DFT results

## PbPd2Sc2 (P4/mbm, tetragonal), neutral N interstitial (N_i), 30-atom cell
DFT-r2SCAN results
electronic DOS in a window of about ±0.4 eV centered on the Fermi energy: 0.503 states/eV per atom

## BeCu2I4 (I-42m), (101) surface, 5.3 Å film
DFT-r2SCAN results
calculated lowest direct band-gap energy E_dir: 3.255 eV

## Nb2WCu2Al4 (Cm)
DFT-PBEsol results
mean atomic volume: 15 Å3/atom

## InAu5(1 1 0) surface (P2/m, monoclinic), 11.4 Å film
vdW-DF3-opt1 results
remark: doubtful: the cells may differ in a second way, such as a distortion that only some of them made, so their differences needn't come from the stated change
work function: 4.9 eV

## Rh3Ru(1 0 0) surface (I4/mmm, tetragonal), 5.7 Å film
r2SCAN-L results
electronic DOS in a window of about ±0.2 eV centered on the Fermi energy: 1.534 states/eV per atom

## hilgardite-1A (Ca2H2B5O10Cl), neutral vacant H site (Va_H) (site 1 of 2), 40-atom cell
DFT-r2SCAN results
cell spin magnetic moment: 1 Bohr magnetons
largest single-site spin moment (m_max): 0.519 Bohr magnetons

## V2TiHf4N7 (R3m, rhombohedral)
DFT (LDA) results
remark: not the ground state; doubtful
electronic DOS in a window of about ±0.4 eV centered on the Fermi energy: 0.491 states/eV per atom

## Ag2Pt3, slab model of the (0001) surface, about 12 Å thick, with Cu for the outermost Pt
DFT-r2SCAN results
work function: 4.6 eV